With rev-vdW-DF2, we obtain for the band of the symmetric Ge-O stretch of OH bonded to Ge (one mode per cell) at the reacting site before the step Ge-O-H* + Hf(NMe2)4 → Ge-O-Hf(NMe2)3* + HNMe2 (earlier: GeCl4 binds at O-H and loses Cl as HCl, then H2O replaces the grafted group's Cl with OH, releasing HCl (three times)) on α-cristobalite SiO2(101) with 4.9 single silanols per nm² (1.6 nm² cell) an avg. bond length (stretching bonds) of 1.781 Å. With rev-vdW-DF2, we obtain for the band of the Mo-O stretch of O bonded to Mo (one mode per cell) at the reacting site after the step O-H* + O-MoO2Cl* → (O)2MoO2* + HCl (earlier: MoO2Cl2 binds at O-H and loses Cl as HCl) on hydroxylated (-111) surface of monoclinic HfO2 with 2.3 terminal OH/nm² and 2.3 bridging OH/nm² (1.3 nm² cell) (remark: other bonds also changed, which the equation doesn't show; the product may have lower forms) an avg. bond length (stretching bonds) of 1.696 Å. Calculations on the band of the O-H stretch of hydrogen-bonded OH bonded to Al and In (one mode per cell) at the reacting site after the step O-AlCl2* + H2O → O-AlCl(OH)* + HCl (earlier: AlCl3 monomer binds at O-H and loses Cl as HCl) on a-InGaZnO4 surface at a coverage of 6.9 OH/nm² (1.2 nm² cell) with r²SCAN+rVV10 (remark: one small patch, and a learned potential made the glass; the product may have lower forms) yield an avg. bond length (stretching bonds) of 0.987 Å and a length of the H···O hydrogen bond of 1.77 Å. Calculations on the band of the antisymmetric W-F stretch of F bonded to Ru and W (the lower in wavenumber of 2 such; one mode per cell) at the reacting site after the step WF6 → WF5* + F* on bare Ru(0001) surface (1.0 nm² cell) with r²SCAN+rVV10 (remark: the product may have lower forms) yield an avg. bond length (stretching bonds) of 2.016 Å and an interatomic force constant along the bond axis, from the Cartesian Hessian of 8.3 eV/Å². With GGA-PBEsol, we obtain for the band of the Si-N stretch of NH2 bonded to Si (2 modes per cell) at the reacting site after the step N-H* + Hf(NMe2)4 → N-Hf(NMe2)3* + HNMe2 on Si3N4 (amorphous, surface NH2: 4.3 nm⁻², surface NH: 4.3 nm⁻²) (1.2 nm² cell) (remark: one small patch, and a learned potential made the glass; the product may have lower forms) an avg. bond length (stretching bonds) of 1.733 Å. With GGA-PBEsol, we obtain for the band of the Si-C stretch of CH3 bonded to Si (one mode per cell) at the reacting site after the step SiHMe3 → SiMe3* + H* on bare Mo(110) surface (1.1 nm² cell) (remark: the product may have lower forms) an avg. bond length (stretching bonds) of 1.897 Å. With GGA-PBEsol, we obtain for the band of the C-H stretch of CH3 bonded to N (the lower in wavenumber of 2 such; one mode per cell) at the reacting site after the step SiMe3(NMe2) → SiMe3* + NMe2* on bare Al(111) (1.1 nm² cell) (remark: the product may have lower forms) an avg. bond length (stretching bonds) of 1.114 Å. With r²SCAN+rVV10, we obtain for the band of the Mo-Si stretch of Si bonded to Mo and three Si (mixed with the motion of the slab's own bonds; one mode per cell) at the reacting site after the step Si-H* + Mo(NtBu)2(NMe2)2 → Si-Mo(NtBu)2(NMe2)* + HNMe2 on H-passivated Si(100)-2×1 surface made up of H–Si–Si–H dimers (1.2 nm² cell) (remark: the product may have lower forms) an avg. bond length (stretching bonds) of 2.615 Å, an interatomic force constant along the bond axis, from the Cartesian Hessian of 6.7 eV/Å² and a band composition (share of the assigned motion) of 23 %.